Calculated properties

crystal & system & method & remark & bond distance between nickel and the hydroxyl oxygen [Å] & shortest Ni–OH2 bond length [Å] & longest Ni–water bond distance [Å] \\
\hline
[Ni(OH)(H$_{2}$O)$_{5}$]²⁺ in aqueous solution & octahedral, S = 3/2 & B3LYP-D4/C-PCM with no outer waters & a ligand is largely a radical, so the oxidation state is only formal & 1.910 & 2.068 & 2.080 \\